transition-state theory on PBE0-D3(BJ) gives the gas-phase reaction Nb(NMe2)5 + HF → NbF(NMe2)4 + HNMe2 (remark: not checked against measurements; the reactants first form a complex; the barrier from the reactants' complex may be much higher) a log10 of the reaction frequency per molecule (s⁻¹) in 100 Pa of co-reactant at 400 °C of 6.4.